| compound | space group | case | functional | remark | total spin moment m_s of the cell [μ_B] | maximum local spin moment [μ_B] |
|---|---|---|---|---|---|---|
| YAlO3 | Pnma | H substituting for O (5-fold site), 4.17% H | DFT (PBEsol) | - | 1 | 0.112 |
| monoclinic Sc2In3Ga3N8 | Cm, monoclinic | Vac(Sc)× defect (site 2 of 2), simulation box of 32 atoms | optB88-vdW | doubtful: the cell, or its vacuum, may be too small for this result | 1 | 0.672 |
| monoclinic TiGaF5 | C2/c, monoclinic | Vac(F)× defect (site 3 of 3), simulation box of 28 atoms | DFT (PBEsol) | - | 1 | 0.253 |
| triclinic Ge8S3SeTe4 | P1, triclinic | B(Ge) defect (site 2 of 8), 1 of 16 replaced | DFT (LDA) | doubtful: the moment doesn't fit the electron count, so bands are partly filled on this k-mesh | 0.853 | 0.506 |
| monoclinic NbCl3Br | C2/m, monoclinic | Cu(i)× defect, simulation box of 30 atoms | TASK | - | 1 | 0.396 |
| stannite Cu2ZnSiTe4 | I-42m | Re substituting for Cu, 1 in 10 | r2SCAN+rVV10 | doubtful: the moment doesn't fit the electron count, so bands are partly filled on this k-mesh | 1.5 | 0.777 |
| Y2In3Al3N8 | P-4 | neutral Y vacancy (site 2 of 2), 32-atom cell | TASK | - | 3 | 0.545 |
| Pb2HgS2I2 | C2/m | neutral Pb vacancy, 35-atom cell | DFT (r2SCAN) | - | 1.978 | 0.314 |